Simulation summary

Al(C<sub>3</sub>H<sub>2</sub>O<sub>4</sub>)<sub>3</sub>³⁻ (aq), octahedral, singlet, ligand bound by 6 carboxyl O; ligand, in any protonation state: malonate by B3LYP-D4/C-PCM with no outer waters -> shortest bond length from Al to the ligand's carboxyl O 1.893 Å, longest bond length from Al to the ligand's carboxyl O 1.898 Å